## Si4CGe3 (space group R3m), neutral Si vacancy (site 1 of 4), 32-atom cell, from the pure elements
DFT-LDA results
remark: doubtful: it includes the strain energy of another functional's geometry
E_f: 2.28 eV

## rock-salt zirconium nitride, neutral Zr-site vacancy, 32-atom cell, N-rich
DFT (PBEsol) results
E_f: -0.30 eV